Compound	Case	Theory	Remark	Vertical emission energy if radiative (electron capture at charge +3) [eV]
baddeleyite-type hafnium dioxide	N at an interstitial site, total spin moment of 0 μB in the +3 charge state and 1 μB in the +2 charge state	r2SCAN	a lower electronic state was found; such energies were too low in their lab check	3.14